Task: estimate the r²SCAN+rVV10 result for the band of the O-H stretch of hydrogen-bonded OH bonded to Si (one mode per cell) at the reacting site after the step O-Hf(C5H5)(OH)2* + H2O → O-Hf(OH)3* + CpH (earlier: HfCp(NMe2)3 binds at O-H and loses NMe2 as HNMe2, then H2O replaces the grafted group's NMe2 with OH, releasing HNMe2 (twice)) on Q³ α-cristobalite SiO2(101) surface (4.9 SiOH nm⁻²) (slab model with a cell area of 1.6 nm²) (remark: such values missed their lab check in r2SCAN+rVV10; the product may have lower forms).
Answer: harmonic wavenumber 3142 cm^-1 and harmonic frequency of the deuterated isotopologue (D replacing H) 2295 cm^-1